r2SCAN gives orthorhombic KSrPO4 (Pnma, orthorhombic) a quadrupole coupling size (Sr) of 35.6 MHz, a highest NQR line (Sr) of 5.45 MHz, a field gradient Vzz (P) of -0.48 ×10²¹ V/m² and a field gradient's asymmetry (P) of 0.61.

r2SCAN+rVV10 gives monoclinic K3La2ErSe6 (C2/m, monoclinic) a distance to the next valence band of 0.00 eV.

r2SCAN predicts that orthorhombic Y3Zn3Si (Imm2, orthorhombic) has a nearest neighbours (Zn–Si) of 2.40 Å, a nearest neighbours (Zn–Zn) of 2.49 Å, a nearest neighbours (Y–Zn) of 3.00 Å and a nearest neighbours (Y–Si) of 3.02 Å.

r2SCAN gives monoclinic Ti7In3 (C2/m, monoclinic) a resistivity times mean free path along worst axis of 47.2 ×10⁻¹⁶ Ω m².

r2SCAN predicts that Mg6RhAu3 (P21/m) has a states at the Fermi level of 0.28 per eV per atom.

r2SCAN predicts that Zr2PdAu3Al2 (P3m1) has a mean interband ε2 from 800 to 2500 nm of 22.

r2SCAN gives orthorhombic Y3MgAgAu2Cd2 (Amm2, orthorhombic) a plasma frequency of 4.01 eV, a rms Fermi velocity of 4.46 ×10⁵ m/s, a resistivity times mean free path of 15.4 ×10⁻¹⁶ Ω m², a lowest plasma frequency of 3.46 eV, a highest plasma frequency of 4.91 eV and a resistivity times mean free path along best axis of 9.61 ×10⁻¹⁶ Ω m².

r2SCAN predicts that hexagonal Cu3Zn4 (P63/m, hexagonal) has a mean Bader basin volume (Cu) of 12.6 Å³ and a mean Bader basin volume (Zn) of 12.7 Å³.